DFT results

Calculations on the band of the O-H stretch of hydrogen-bonded OH bonded to Si (one mode per cell) at the reacting site after the step O-Hf(C5H5)(OH)2* + H2O → O-Hf(OH)3* + CpH (earlier: HfCp(NMe2)3 binds at O-H and loses NMe2 as HNMe2, then H2O replaces the grafted group's NMe2 with OH, releasing HNMe2 (twice)) on OH-terminated α-cristobalite SiO<sub>2</sub>(101) with 4.9 single Si-OH groups per nm² (1.6 nm² surface cell) with DFT (PBEsol) (remark: such values missed their lab check in r2SCAN+rVV10; the product may have lower forms) yield a harmonic wavenumber of 2845 cm-1.

Calculations on the band of the symmetric C-H stretch of CH3 bonded to Si (3 modes per cell) at the reacting site after the step O-H* + SiMe3(NMe2) → O-SiMe3* + HNMe2 on α-Al<sub>2</sub>O<sub>3</sub>(1-102) (hydroxylated, terminal OH: 4.1 nm⁻², bridging OH: 4.1 nm⁻²) (1.2 nm² surface cell) with r2SCAN+rVV10 (remark: such values missed their lab check in r2SCAN+rVV10; the product may have lower forms) yield a harmonic wavenumber (intensity-weighted mean) of 2975 cm-1, an anharmonic wavenumber (Morse estimate) of 2843 cm-1 and a harmonic wavenumber with D in place of H of 2140 cm-1.

Calculations on the band of the antisymmetric deformation of CH3 bonded to Al (4 modes per cell) at the reacting site after the step O-H* + AlMe3 → O-AlMe2* + CH4 on a-InGaZnO<sub>4</sub> terminated by OH at an areal density of 6.9 nm⁻² (1.2 nm² surface cell) with r2SCAN+rVV10 (remark: such values missed their lab check in r2SCAN+rVV10; one small patch, and a learned potential made the glass; the product may have lower forms) yield a harmonic wavenumber (intensity-weighted mean) of 1454 cm-1 and a harmonic wavenumber with D in place of H of 1050 cm-1.

With r2SCAN+rVV10, we obtain for a gain peak (mostly the C-O stretch of CO bonded to Ni and Ru) in the infrared difference spectrum (after less before, reacting groups only, field normal to the surface, 20 cm-1 line width) of the step Ni(CO)4 → Ni(CO)3* + CO* on Ru(0001) with no preadsorbed species (1.0 nm² surface cell) (remark: such values missed their lab check in r2SCAN+rVV10; the product may have lower forms) a harmonic wavenumber of 1915 cm-1.